Formula; Space group; Functional; Unscreened Drude plasma energy [eV]; Minimum unscreened plasma energy over polarizations [eV]; Lowest plasmon energy [eV]; Solar absorptivity of the opaque material [%]; VLT (10 nm film) [%]; Width of the photon-energy range with hyperbolic dispersion [eV]
Co2Sn5; C2/c; r2SCAN; 3.44; 3.13; 15.05; 40; 13; 0.00